PBEsol gives Sr4Mg4GaSiSn2 in Pm (remark: doubtful) an energy of mixing ΔE_mix (reference states: Sr₂Mg₂SiSn and Sr₂Mg₂GaSn, both in space group P21/m) of -2.792 meV/atom.